Computed values

According to MACE-MPA-0 (machine-learned potential), ScHfC2 in P63/mmc has a frequency of the lowest Γ-point optical mode (negative values denote imaginary frequencies) of 76.53 cm⁻¹. At the DFT (PBEsol) level, CaNbNO2 in P4mm, no. 99 shows a frequency of the lowest Γ-point optical mode (negative values denote imaginary frequencies) of 124.7 cm⁻¹, a one-third of the trace of the high-frequency dielectric tensor of 5.398 and a n_avg (long-wavelength limit, mean over directions) of 2.323. According to DFT (r2SCAN), MgHg3SeTe3 in R3m, no. 160 (+0.8% biaxial strain in the (0001) plane) has a frequency of the lowest Γ-point optical mode (negative values denote imaginary frequencies) of 15.99 cm⁻¹. According to hybrid DFT (HSE06), L10 AuCu in P4/mmm has a frequency of the lowest Γ-point optical mode (negative values denote imaginary frequencies) of 135.7 cm⁻¹. At the rVV10 level, BiSb3S6 in Cm, no. 8 (at 1 GPa) shows a frequency of the lowest Γ-point optical mode (negative values denote imaginary frequencies) of 48.77 cm⁻¹. At the SevenNet-l3i5 (machine-learned potential) level, AlGa3N3As in Cm, no. 8 shows a frequency of the lowest Γ-point optical mode (negative values denote imaginary frequencies) of 72.58 cm⁻¹. At the DFT (r2SCAN) level, Rb2LiIrBr6 in P-3m1 (-2.4% biaxial strain in the (11-20) plane) shows a frequency of the lowest Γ-point optical mode (negative values denote imaginary frequencies) of 25.05 cm⁻¹, a one-third of the trace of the high-frequency dielectric tensor of 3.394 and a n_avg (long-wavelength limit, mean over directions) of 1.842. At the DFT (PBEsol) level, intermetallic SrCo2Al9 in P6/mmm, no. 191 shows a frequency of the lowest Γ-point optical mode (negative values denote imaginary frequencies) of 72.48 cm⁻¹. At the DFT (LDA) level, rock-salt PbS (-1% biaxial strain in the (111) plane) shows a frequency of the lowest Γ-point optical mode (negative values denote imaginary frequencies) of 79.47 cm⁻¹. At the hybrid DFT (HSE06) level, trigonal BaSi2 (+1.2% uniaxial strain along [0001]) shows a frequency of the lowest Γ-point optical mode (negative values denote imaginary frequencies) of 136.2 cm⁻¹. According to rVV10, C5P4 in R3c, no. 161 has a frequency of the lowest Γ-point optical mode (negative values denote imaginary frequencies) of 33.70 cm⁻¹. According to rVV10, NiAs-type PtSn in P63/mmc has a frequency of the lowest Γ-point optical mode (negative values denote imaginary frequencies) of 64.30 cm⁻¹.